Calculated properties

Formula, Space group, Case, Method, net magnetization [μ_B/atom]
Ba2ZrRuO6, "P4/mmm, #123", -, r2SCAN+rVV10, 0.22
Mn2Fe3, "Fmmm, #69", -2.4% strain applied along the [010] axis, PBEsol, 1.56
SrFe2HfO6, R3, -, r2SCANh, 0.00
Cr2CGe, "P63/mmc, #194", lattice parameters set to Ti2CGe values, PBEsol, 0.58
FeCoB2, "P21/m, #11", -, LDA, 0.27
sodium iron trifluoride, "Cmcm, #63", "AFM, alternating (010) planes", r2SCAN, 0.00
vanadium dioxide(B), -, -3% strain applied along the [100] axis, PBEsol, 0.33
VNbO4, "Pmmm, #47", magnetic ordering: ferromagnetic, PBE, 0.28
MnFe2CoNi8, C2/m, -1% uniaxial strain along [100], RPBE, 1.30
TiHf2VO8, "P2, #3", -, PBEsol, 0.08
Fe3Pt2Ni3, "Pmmm, #47", "+1.5% shear, axes [100] and [010]", r2SCAN, 1.55
layered Li2MnO3, -, under an applied pressure of 6 GPa, LDA, 0.00